DFT results

Within RPBE at r²SCAN's lattice, the $\mathrm{O_{i}}$–$\mathrm{Hf_{In}}$ center in bixbyite indium oxide (charge -1, C1 symmetry, local vibrational mode: the highest of 5) (remark: its lab check passed, but had no case like this) is found to have a harmonic vibrational frequency (80-site supercell, single k-point) of 742 cm-1.
The band of the Hf-N stretch of N bonded to two C and Hf (mixed with the N-C stretch of CH2 bonded to C and N; the 2nd highest in wavenumber of 3 such; one mode per cell) at the reacting site after the step O-H* + Hf(NEtMe)4 → O-Hf(NEtMe)3* + HNEtMe on dimerized Ge(100)-(2×1) slab with one Ge–OH and one Ge–H bond per dimer (all Ge–OH on the same side of the row) (simulation cell of 1.3 nm²) was studied in DFT (PBEsol) (remark: the product may have lower forms), where its harmonic frequency equals 502 cm-1.
The band of the antisymmetric C-H stretch of CH3 bonded to C (2 modes per cell) at the reacting site after the step N-Hf(NH2)(NEtMe)2* + NH3 → N-Hf(NH2)2(NEtMe)* + HNEtMe (earlier: Hf(NEtMe)4 binds at N-H and loses NEtMe as HNEtMe, then NH3 replaces the grafted group's NEtMe with NH2, releasing HNEtMe) on β-Si3N4(0001) with 6.0 NH2 and 6.0 NH per nm² (1.5 nm² cell) was studied in DFT (PBEsol) (remark: such values missed their lab check in r2SCAN+rVV10; the product may have lower forms), where its intensity-weighted average harmonic wavenumber equals 3021 cm-1.
Within DFT (PBEsol), the band of the bend of OH bonded to two Hf (the 3rd highest in wavenumber of 3 such; one mode per cell) at the reacting site before the step O-H* + O-HfCl3* → (O)2HfCl2* + HCl (earlier: HfCl4 binds at O-H and loses Cl as HCl) on ($\bar{1}$11) facet of monoclinic HfO$_2$ hydroxylated to 2.3 terminal and 2.3 bridging OH sites per nm² (simulation cell of 1.3 nm²) (remark: such values missed their lab check in r2SCAN+rVV10) is found to have a harmonic frequency of 733 cm-1.
Within r²SCAN+rVV10, the band of the Zn-C stretch of CH2 bonded to C and Zn (one mode per cell) at the reacting site after the step ZnEt2 → ZnEt* + Et* on bare Mo(110) (1.1 nm² cell) (remark: such values missed their lab check in r2SCAN+rVV10; the product may have lower forms) is found to have a harmonic frequency of 505 cm-1 and a vibrational wavenumber in the harmonic approximation with hydrogen exchanged for deuterium of 463 cm-1.
The $\mathrm{H_{i}}$–$\mathrm{Te_{As}}$ center in cubic gallium arsenide (charge 0, C3v symmetry, local vibrational mode: the highest of 2, mainly a stretch of Ga-H) was studied in r2SCAN meta-GGA, where its harmonic vibrational frequency equals 1704 cm-1, its harmonic vibrational frequency (64-site supercell, single k-point) equals 1692 cm-1 and its harmonic wavenumber with deuterium substituted for the hydrogen atom of the defect equals 1211 cm-1.
The $\mathrm{H_{i}}$–$\mathrm{H_{i}}$ center in HfZrO$_4$ (HZO) (space group Pc) (polar orthorhombic phase, Hf and Zr in alternate (001) planes, charge -2, C1 symmetry, local vibrational mode: the 3rd highest of 6) was studied in r2SCAN meta-GGA, where its harmonic vibrational frequency equals 1365 cm-1, its harmonic vibrational frequency (96-site supercell, single k-point) equals 1367 cm-1 and its wavenumber ν̃ in the harmonic approximation for ²H on both H sites of the defect equals 983 cm-1.
The band of the antisymmetric C-H stretch of CH3 bonded to Al (2 modes per cell) at the reacting site before the step AlMe2* → AlMe* + Me* (earlier: AlMe3 monomer dissociates at its bond to Me) on pristine Ru(0001) (simulation cell of 1.0 nm²) was studied in DFT (PBEsol) (remark: such values missed their lab check in r2SCAN+rVV10; one Me had left the Al atom beforehand, which the equation doesn't show; other bonds also changed, which the equation doesn't show), where its intensity-weighted average harmonic wavenumber equals 3042 cm-1.
The $\mathrm{V_{Si}}$–$\mathrm{P_{Si}}$ center in 4H-silicon carbide (4H polytype, charge -2, C1 but nearly Cs symmetry, local vibrational mode: the 3rd highest of 3 found about its light atoms, mostly of atoms other than the defect's P, in a phonon gap) was studied in r2SCAN meta-GGA (remark: its lab check passed, but had no case like this), where its harmonic vibrational frequency equals 701 cm-1 and its harmonic frequency with ¹³C replacing one ¹²C atom 1.86 Å from the defect's P equals 683 cm-1.
The band of the symmetric Si-Cl stretch of Cl bonded to Si (mixed with the Ge-Si stretch of Si bonded to three Cl and Ge; one mode per cell) at the reacting site after the step SiHCl3(g) → SiCl3* + H* (at the two atoms of one dimer (bare Ge and bare Ge)) on pristine Si(001)(2×1) (simulation cell of 2.4 nm²) was studied in rev-vdW-DF2 (remark: the product may have lower forms), where its harmonic frequency equals 492 cm-1.
The band of the torsion of OH bonded to Si (one mode per cell) at the reacting site before the step Zn-O-H* + Hf(NMe2)4 → Zn-O-Hf(NMe2)3* + HNMe2 (earlier: ZnMe2 binds at O-H and loses Me as CH4, then H2O replaces the grafted group's Me with OH, releasing CH4) on α-cristobalite SiO2(101) with 4.9 single silanols per nm² (1.6 nm² cell) was studied in DFT (PBEsol) (remark: such values missed their lab check in r2SCAN+rVV10), where its harmonic frequency equals 1020 cm-1.
Within r2SCAN meta-GGA, the $\mathrm{P_{Te}}$–$\mathrm{P_{Te}}$ center in cubic cadmium telluride (charge +1, C2v symmetry, local vibrational mode: the 3rd highest of 5, shared by the defect's P and P) is found to have a harmonic vibrational frequency of 250 cm-1 and a harmonic vibrational frequency (64-site supercell, single k-point) of 250 cm-1.
The band of the O-H stretch of OH bonded to two Zr (3 modes per cell) at the reacting site before the step O-H* + MoO2Cl2 → O-MoO2Cl* + HCl on hydroxylated monoclinic ZrO2(001), with 7.5 bridging OH per nm² (1.1 nm² cell) was studied in rev-vdW-DF2 (remark: such values missed their lab check in r2SCAN+rVV10), where its intensity-weighted average harmonic wavenumber equals 3687 cm-1.
The band of the bend of CH bonded to two C and Pt (mixed with the rock of CH3 bonded to Pt; the 6th highest in wavenumber of 6 such; 3 modes per cell) at the reacting site after the step Pt(MeCp)Me3 → C9H15Pt* + H* (Pt(MeCp)Me3 dissociates at a C-H bond of the ring's methyl) on iridium(111) carrying a quarter monolayer of oxygen in fcc hollows, (2×2) (simulation cell of 1.0 nm²) was studied in DFT (PBEsol) (remark: such values missed their lab check in r2SCAN+rVV10; the product may have lower forms), where its intensity-weighted average harmonic wavenumber equals 811 cm-1.
Within RPBE at r²SCAN's lattice, the $\mathrm{N_{O}}$–$\mathrm{Al_{Sn}}$ center in rutile tin dioxide (charge +4, C1 symmetry, local vibrational mode: the 2nd highest of 6 found about its light atoms, an asymmetric O-N-O stretch) (remark: its lab check passed, but had no case like this; the defect has a further local mode, which wasn't calculated) is found to have a harmonic vibrational frequency of 1128 cm-1.
The band of the skeletal bend at C bonded to O and Ru (mixed with the skeletal bend at Ru bonded to six C and O; the lower in wavenumber of 2 such; one mode per cell) at the reacting site after the step Ru(chd)(CO)3 → Ru(chd)(CO)2* + CO (chd = 1,3-cyclohexadiene) on hydroxyl-covered (0001) face of alpha-Al$_2$O$_3$ with 15.3 bridged OH groups/nm² (simulation cell of 1.4 nm²) was studied in r²SCAN+rVV10 (remark: such values missed their lab check in r2SCAN+rVV10; the product may have lower forms; less sure, as it couples to atoms that were held), where its harmonic frequency equals 439 cm-1.
The $\mathrm{N_{i}}$–$\mathrm{Hf_{Al}}$ center in wurtzite aluminum nitride (charge 0, Cs symmetry, local vibrational mode: the only one) was studied in r2SCAN meta-GGA, where its harmonic vibrational frequency equals 1117 cm-1, its localised-mode wavenumber in the harmonic approximation for ¹⁵N rather than ¹⁴N on the defect's N site equals 1100 cm-1 and its harmonic LVM frequency (¹⁵N instead of ¹⁴N on one atom 1.49 Å away from the defect nitrogen) equals 1101 cm-1.
Within r2SCAN meta-GGA, the $\mathrm{B_{Mg}}$–$\mathrm{B_{Mg}}$ center in MgO (magnesium oxide) (space group Fm$\bar{3}$m) (charge -1, C2v symmetry, local vibrational mode: the 3rd highest of 5, shared by the defect's B and B) (remark: its lab check passed, but had no case like this) is found to have a harmonic vibrational frequency of 915 cm-1 and a harmonic wavenumber ω for the doubly ¹⁰B-substituted defect (¹¹B₂ → ¹⁰B₂) of 940 cm-1.
A gain peak (mostly the Si-H stretch of SiH2 bonded to two O; the lower in wavenumber of 2 such) in the infrared difference spectrum (after less before, reacting groups only, field normal to the surface, 20 cm-1 line width) of the step O-H* + O-SiH2(NEt2)* → (O)2SiH2* + HNEt2 (earlier: SiH2(NEt2)2 binds at O-H and loses NEt2 as HNEt2) on a-InGaZnO$_4$ terminated by OH at an areal density of 6.9 nm⁻² (simulation cell of 1.2 nm²) was studied in r²SCAN+rVV10 (remark: such values missed their lab check in r2SCAN+rVV10; one small patch, and a learned potential made the glass; the product may have lower forms), where its harmonic frequency equals 2107 cm-1.
Within HSE06 at r²SCAN's lattice, the $\mathrm{V_{As}}$–$\mathrm{Be_{Al}}$ center in zinc-blende aluminum arsenide (charge +2, C3v symmetry, local vibrational mode: the 2nd highest of 2 found about its light atoms, in a phonon gap) (remark: its lab check passed, but had no case like this) is found to have a harmonic vibrational frequency (64-site supercell, single k-point) of 310 cm-1.
Within RPBE, O on Se's site next to a vacancy of Se in 2H-WSe2 (space group P63/mmc) (2H polytype, at the measured lattice, charge -1, Cs but nearly C3v symmetry, local vibrational mode: the highest of 3) is found to have a harmonic vibrational frequency of 545 cm-1.
Within HSE06 at r²SCAN's lattice, the $\mathrm{H_{i}}$–$\mathrm{N_{O}}$ center in rhombohedral lanthanum aluminate (charge 0, C1 symmetry, local vibrational mode: the 2nd highest of 2, a bend or wag of H across its bond to N) is found to have a harmonic vibrational frequency of 1036 cm-1.
Within r²SCAN+rVV10, the band of the symmetric N-C stretch of CH3 bonded to N (one mode per cell) at the reacting site after the step SiMe3(NMe2) → SiMe3* + NMe2* on pristine InP(110) (simulation cell of 1.5 nm²) (remark: the product may have lower forms) is found to have a harmonic frequency of 962 cm-1 and a vibrational wavenumber in the harmonic approximation with hydrogen exchanged for deuterium of 833 cm-1.
The $\mathrm{S_{O}}$–$\mathrm{N_{O}}$ center in wurtzite zinc oxide (charge -1, C1 symmetry, local vibrational mode: the highest of 4) was studied in PBEsol at r²SCAN's lattice (remark: its lab check passed, but had no case like this), where its harmonic vibrational frequency equals 651 cm-1.